| formula | symmetry | method | magnetic moment [μB/atom] |
|---|---|---|---|
| Ba5Rh2Pd2Ge4H5F | I-4m2 | DFT (r2SCAN) | 0.0 |
| Mn3Fe2Ge3 | P6_3/mcm | DFT (r2SCAN) | 1.8 |